Simulation summary

Q: What does optB88-vdW//rev-vdW-DF2 give for the reaction Ti(N(CH3)2)2Cl2* + H* → Ti(N(CH3)2)Cl2* + HN(CH3)2* on Si-terminated C49-TiSi2(021) (axes a < c < b) (remark: the same calculation in rev-vdW-DF2 missed its lab check)?
A: The activation barrier from the separately adsorbed reactants is 1.81 eV.

Q: What does rev-vdW-DF2 give for the reaction Rh(EtCp)(chd)* + O* → Rh(chd)* + cyclo[C(CH2CH3)(O)CHCHCHCH]* on Rh(211) precovered with 7.9 O per nm² (1.78 nm² cell, chd: 1,3-cyclohexadiene) (remark: this method missed its lab check on clean surfaces' barriers; the layer rearranges into a higher form than its reference, and a lower one may exist; an adsorbate's ring lies on the surface, and has nearly left its metal; the surface itself rearranges; DFT didn't follow the whole path)?
A: The activation barrier from the separately adsorbed reactants is 1.56 eV.

Task: estimate the rev-vdW-DF2 result for the reaction Ir(C2H4)2(acac)* + O* → Ir(C2H4)2* + CH3C(O)2CHC(CH3)O* on Ir(111) precovered with 7.4 O per nm² (1.61 nm² cell, acac: acetylacetonate) (remark: this method missed its lab check on clean surfaces' barriers; only an estimate, as no saddle converged).
Answer: activation barrier from the separately adsorbed reactants 2.28 eV

Task: estimate the r2SCAN+rVV10//rev-vdW-DF2 result for the elementary step Hf(NH2)F3* + H* → Hf(NH2)F2* + HF* on Hf/N-terminated HfN(100) (remark: the same calculation in rev-vdW-DF2 missed its lab check; a lower path, on which other bonds change too, may exist; freeing the products takes more than this barrier; a much lower path may exist; the saddle is mainly another motion than the bond's breaking; a reactant or product has no intact minimum).
Answer: activation barrier from the separately adsorbed reactants 3.41 eV

Task: estimate the r2SCAN+rVV10//rev-vdW-DF2 result for the reaction RuCp2* + H* → Ru(Cp)* + CpH* on Al/Ru-terminated RuAl(110) (remark: the same calculation in rev-vdW-DF2 missed its lab check; the path may rise further; a lower path, on which other bonds change too, may exist; only an estimate, as no saddle converged; the slab's lower magnetic state isn't used).
Answer: activation barrier from the separately adsorbed reactants 1.07 eV

Task: estimate the r2SCAN+rVV10//rev-vdW-DF2 result for the reaction Ru(cymene)(chd)* + O* → Ru(cymene)* + cyclo[CH(O)CH2CH2CHCHCH]* on Ru(10-15) (chd: 1,3-cyclohexadiene, cymene: p-cymene) (remark: the same calculation in rev-vdW-DF2 missed its lab check; an adsorbate's ring lies on the surface, and has nearly left its metal; the barrier may be far too high, as the path may not begin at the reactant's lowest pose; only an estimate, as no saddle converged).
Answer: activation barrier from the separately adsorbed reactants 1.77 eV

Task: estimate the RPBE//rev-vdW-DF2 result for the reaction MoCp2* + H* → Mo(Cp)* + CpH* on Si-terminated Mo5Si3(110) (remark: the saddle is only one stage's, and another may be higher; the barrier may be far too high, as the path may not begin at the reactant's lowest pose; DFT didn't follow the whole path; the saddle is mainly another motion than the bond's breaking).
Answer: activation barrier from the separately adsorbed reactants 2.08 eV

Task: estimate the optB88-vdW//rev-vdW-DF2 result for the reaction of cyclopentadienylzirconium trichloride (ZrCpCl3*) with AlI3* to ZrCpCl2* + AlClI3* on Al-terminated D0_23 ZrAl3(110) (remark: the same calculation in rev-vdW-DF2 missed its lab check; the saddle has no imaginary mode on a rigid slab; the saddle is mainly another motion than the bond's breaking; further bonds break past the saddle; the top lies below the separated reactants or products).
Answer: activation barrier from the separately adsorbed reactants 0.38 eV

Task: estimate the RPBE//rev-vdW-DF2 result for the surface reaction NH3* + I* → NH2* + HI* on ScSi(010) (setting c < a < b) with a mixed Sc/Si surface termination (remark: a lower path, on which other bonds change too, may exist).
Answer: activation barrier from the separately adsorbed reactants 2.26 eV

Task: estimate the r2SCAN+rVV10//rev-vdW-DF2 result for the reaction Ni(iPr-amd)2* + H* → Ni(iPr-amd)* + HiPr-amd* on Ni/Si-terminated NiSi(010) (axes b < a < c) (HiPr-amd: N,N'-diisopropylacetamidine, iPr-amd: N,N'-diisopropylacetamidinate) (remark: the same calculation in rev-vdW-DF2 missed its lab check; the surface itself rearranges; the barrier may be far too high, as the path may not begin at the reactant's lowest pose; only an estimate, as no saddle converged).
Answer: activation barrier from the separately adsorbed reactants 1.40 eV